| compound | case | theory | remark | result |
|---|---|---|---|---|
| clean (110) facet of W | reaction HfCp(OMe)3 → Hf(C5H5)(OMe)2* + OMe* (HfCp(OMe)3 = (cyclopentadienyl)trimethoxohafnium) at a full inhibitor layer of acetic acid (bound by AcOH → C2H3O2* + ½ H2; 7.4 per nm²), less one molecule per cell,, in-plane cell area 1.48 nm², pressure of the gas 10 Pa | transition-state theory on r2SCAN+rVV10 | not checked against measurements; from a constrained structure, not a true saddle; the final products' energy is unknown; the inhibitors move aside, over an unknown barrier; with estimated vibrations | log10 of the net turnover frequency in s⁻¹ at 150 °C, neglecting competing reactions -43.0; log10 of the net turnover frequency in s⁻¹ at 250 °C, neglecting competing reactions -36.0; log10 of the net turnover frequency in s⁻¹ at 350 °C, neglecting competing reactions -31.2 |
| amorphous Al2O3 with 7.2 OH per nm² | reaction O-H* + Mo(NMe2)4 → O-Mo(NMe2)3* + HNMe2 (Mo(NMe2)4 = tetrakis(dimethylamido)molybdenum), 1.11 nm² cell, gas at 10 Pa | transition-state theory on ωB97M-V//r2SCAN+rVV10 | r2SCAN+rVV10 missed its lab check on sticking probabilities; a lower path may exist; a lower, reacted state exists; a structure isn't fully relaxed; one patch of a glass that a learned potential made; the slab has a lower form | log10 of the net turnover frequency in s⁻¹ at 150 °C, neglecting competing reactions 4.2; log10 of the net turnover frequency in s⁻¹ at 250 °C, neglecting competing reactions 4.1; log10 of the net turnover frequency in s⁻¹ at 350 °C, neglecting competing reactions 3.8; log10 of the net turnover frequency in s⁻¹ at 450 °C, neglecting competing reactions 2.8 |
| clean (111) facet of Cu | reaction C2H5S* + H2 → EtSH + H* at a full inhibitor layer of ethanethiol (bound by EtSH → C2H5S* + ½ H2; 6.1 per nm²), in-plane cell area 1.48 nm², pressure of the gas 10 Pa | transition-state theory on optB88-vdW//r2SCAN+rVV10 | r2SCAN+rVV10 missed its lab check on layers' densities and losses; a higher saddle may lie on the way | log10 of the net turnover frequency in s⁻¹ at 150 °C, neglecting competing reactions -9.1; log10 of the net turnover frequency in s⁻¹ at 250 °C, neglecting competing reactions -6.8; log10 of the net turnover frequency in s⁻¹ at 350 °C, neglecting competing reactions -5.2; log10 of the net turnover frequency in s⁻¹ at 450 °C, neglecting competing reactions -4.1 |
| non-crystalline TiO2 with 4.1 surface OH groups per square nanometer | reaction O-[C4H12NSi]* + TiCl4 → O-TiCl3* + [C4H12NSi]Cl* at a full inhibitor layer of bis(dimethylamino)dimethylsilane (bound by SiMe2(NMe2)2 + H* → SiC4H12N* + C2H7N; 2.0 per nm²), less one molecule per cell,, in-plane cell area 1.46 nm², pressure of the gas 10 Pa | transition-state theory on rev-vdW-DF2//r2SCAN+rVV10 | not checked against measurements; one patch of a glass that a learned potential made; the product can fall back, so it assumes a further step that takes 1 s; with estimated vibrations | log10 of the net turnover frequency in s⁻¹ at 150 °C, neglecting competing reactions -5.2; log10 of the net turnover frequency in s⁻¹ at 250 °C, neglecting competing reactions -6.7; log10 of the net turnover frequency in s⁻¹ at 350 °C, neglecting competing reactions -7.7 |
| non-crystalline SiO2 with 4.1 surface OH groups per square nanometer | reaction O-[C3H9Si]* + Ta(NMe2)5 → O-Ta(NMe2)4* + [C3H9Si]NMe2 (Ta(NMe2)5 = pentakis(dimethylamido)tantalum) at a full inhibitor layer of (dimethylamino)trimethylsilane (bound by SiMe3(NMe2) + H* → SiC3H9* + C2H7N; 2.8 per nm²), in-plane cell area 1.45 nm², pressure of the gas 10 Pa | transition-state theory on r2SCAN+rVV10 | not checked against measurements; from a constrained structure, not a true saddle; one patch of a glass that a learned potential made; the final products' energy is unknown; the slab has a lower form; with estimated vibrations | log10 of the net turnover frequency in s⁻¹ at 150 °C, neglecting competing reactions -38.5; log10 of the net turnover frequency in s⁻¹ at 250 °C, neglecting competing reactions -31.7; log10 of the net turnover frequency in s⁻¹ at 350 °C, neglecting competing reactions -27.1 |
| clean (0001) facet of Ru | reaction [C4H9S]* + MoCl5 → Cl* + [C4H9S]MoCl4 at a full inhibitor layer of butanethiol (bound by BuSH → C4H9S* + ½ H2; 5.7 per nm²), in-plane cell area 1.57 nm², pressure of the gas 10 Pa | transition-state theory on rev-vdW-DF2//r2SCAN+rVV10 | not checked against measurements; each molecule is taken to wait as the bound ion; from a constrained structure, not a true saddle; the adsorbed precursor is ionized, so this holds only at about one per cell; the separated products may be too high; the top may be a constrained point on the way into the layer; with estimated vibrations | log10 of the net turnover frequency in s⁻¹ at 250 °C, neglecting competing reactions -14.6; log10 of the net turnover frequency in s⁻¹ at 400 °C, neglecting competing reactions -11.6; log10 of the net turnover frequency in s⁻¹ at 550 °C, neglecting competing reactions -9.6 |
| amorphous HfO2 with 6.7 OH per nm² | reaction O-H* + HfCp(NMe2)3 → O-Hf(C5H5)(NMe2)2* + HNMe2 (HfCp(NMe2)3 = (cyclopentadienyl)tris(dimethylamido)hafnium) at a full inhibitor layer of pivalic acid (bound by tBuCOOH + OH* → C5H9O2* + H2O; 3.3 per nm²), 1.19 nm² cell, gas at 10 Pa | transition-state theory on ωB97M-V//r2SCAN+rVV10 | not checked against measurements; a surface atom is drawn up, over an unknown barrier; an unconfirmed saddle; one patch of a glass that a learned potential made; with estimated vibrations | log10 of the net turnover frequency in s⁻¹ at 150 °C, neglecting competing reactions -32.1; log10 of the net turnover frequency in s⁻¹ at 250 °C, neglecting competing reactions -27.3; log10 of the net turnover frequency in s⁻¹ at 350 °C, neglecting competing reactions -24.1 |
| Cu2O(100) with 5.6 bridging OH/nm² (model of native copper oxide) | reaction O-H* + Hf(NMe2)4 → O-Hf(NMe2)3* + HNMe2 (Hf(NMe2)4 = tetrakis(dimethylamido)hafnium) at a full inhibitor layer of acetylacetone (enol) (bound by Hacac + OH* → C5H7O2* + H2O; 2.8 per nm²), in-plane cell area 1.43 nm², pressure of the gas 10 Pa | transition-state theory on HSE06-D3(BJ)//r2SCAN+rVV10 | not checked against measurements; with estimated vibrations | log10 of the net turnover frequency in s⁻¹ at 150 °C, neglecting competing reactions -28.4; log10 of the net turnover frequency in s⁻¹ at 250 °C, neglecting competing reactions -24.0; log10 of the net turnover frequency in s⁻¹ at 350 °C, neglecting competing reactions -21.0 |
| clean TiN(100) | reaction MoO2Cl2 → MoO2Cl* + Cl* at a full inhibitor layer of 1,2,4-triazole (bound by triazole → C2H2N3* + ½ H2; 5.6 per nm²), less one molecule per cell,, in-plane cell area 1.78 nm², pressure of the gas 10 Pa | transition-state theory on optB88-vdW//r2SCAN+rVV10 | not checked against measurements; its electronic state is in doubt; the product can fall back, so it assumes a further step that takes 1 s; with estimated vibrations | log10 of the net turnover frequency in s⁻¹ at 250 °C, neglecting competing reactions 1.6; log10 of the net turnover frequency in s⁻¹ at 400 °C, neglecting competing reactions -1.6; log10 of the net turnover frequency in s⁻¹ at 550 °C, neglecting competing reactions -3.9 |
| amorphous Si3N4 surface with 4.3 NH2 nm⁻² and 4.3 NH nm⁻² | reaction C5H7O2* + H* → Hacac at a full inhibitor layer of acetylacetone (enol) (bound by Hacac + NH2* → C5H7O2* + NH3; 3.4 per nm²), 1.16 nm² surface unit cell | transition-state theory on r2SCAN+rVV10 | this method missed its lab check on layers' densities and losses; a higher saddle may lie on the way; from a constrained structure, not a true saddle; its edge-sharing tetrahedra may be unusually reactive; one patch of a glass that a learned potential made; the loss may only thin the layer; the product isn't quite the equation's; the slab has a lower form; with estimated vibrations | log10 of the net turnover frequency in s⁻¹ at 150 °C, neglecting competing reactions -37.4; log10 of the net turnover frequency in s⁻¹ at 250 °C, neglecting competing reactions -27.7; log10 of the net turnover frequency in s⁻¹ at 350 °C, neglecting competing reactions -21.1; log10 of the net turnover frequency in s⁻¹ at 450 °C, neglecting competing reactions -16.3 |
| clean (110) facet of Mo | reaction [O]* + MoCl5 → Cl* + [O]MoCl4 at a full inhibitor layer of butanoic acid (bound by nPrCOOH → C4H7O* + O* + ½ H2; 3.9 per nm²), in-plane cell area 1.54 nm², pressure of the gas 10 Pa | transition-state theory on optB88-vdW//r2SCAN+rVV10 | not checked against measurements; the adsorbed precursor is ionized, so this holds only at about one per cell; with estimated vibrations | log10 of the net turnover frequency in s⁻¹ at 250 °C, neglecting competing reactions 1.6; log10 of the net turnover frequency in s⁻¹ at 400 °C, neglecting competing reactions 1.0; log10 of the net turnover frequency in s⁻¹ at 550 °C, neglecting competing reactions 0.7 |